| formula | case | theory | remark | surface energy (mean of both faces) [J/m²] | energy relative to the bulk monoclinic (P21/c) phase [meV per cation] | energy of the crystal that it was cut from relative to the bulk monoclinic (P21/c) phase [meV per cation] | magnitude of the difference between its faces' vacuum levels [eV] |
|---|---|---|---|---|---|---|---|
| freestanding (201)-oriented antipolar Pbca Hf0.5Zr0.5O2 thin film with a thickness of 12 cation layers | 10.0 x 5.2 x 5.1 Å reference cell for hkl, interleaved Hf and Zr planes, uncovered surfaces | r²SCAN on r²SCAN+rVV10 geometries | not checked against measurements | 1.62 | 355.7 | 40.9 | 0.00 |